Compound; Space group; System; Method; Result
zinc cadmium aluminum iodide ZnCdAl2I8; P1, #1; -; rVV10; "hole mass (harmonic mean over directions) 2.422 m_e; shear modulus (Hill average) 6.75 GPa; Young's modulus (Hill average) 17.16 GPa; Poisson's ratio (Hill average) 0.272"
Nb3Al (triniobium aluminide); P4/mmm, #123; -; HSE03; volume 17.3 Å³/atom
WRu2Ni; P4/mmm; +2% uniaxial strain along [001]; r2SCAN-L; volume 13.6 Å³/atom
Cs3NaSe; Pm-3m; -; mBJ; hole mass (harmonic mean over directions) 1.307 m_e